Task: estimate the RPBE result for Mn substituting for Si at the coincidence interface of tetragonal MoSi2(110) with β-Si3N4(0001) (one solute atom per 0.53 nm², matched at 3:1 surface cells, rotated by 29.9°, Si3N4 strained by 3.1% and 2.8%) (remark: the same calculation in r2SCAN missed its lab check; an idealized interface, with no sites tried inside the Si3N4; the fracture surfaces are metastable; includes a transfer of charge that parted faces wouldn't have).
Answer: Rice-Wang change in the work of separation per solute atom (negative if embrittling) (solute on the Si3N4 fracture surface) 0.51 eV

Task: estimate the PBEsol result for Mo substituting for Co at the Σ5 (310)[001] symmetric tilt grain boundary in fluorite CoSi2 (one solute atom per 0.89 nm²) (remark: not checked against measurements; a lower, rearranged form isn't counted; the fracture surfaces are metastable).
Answer: Rice-Wang change in the work of separation per solute atom (negative if embrittling) (solute at its most stable site on either fracture surface) -0.55 eV